Simulation summary

- LuTaO4(001) surface (C2/m), 13.4 Å film: HSEsol+SOC (remark: doubtful: it includes the strain energy of another functional's geometry) surface energy σ 1.28 J m-2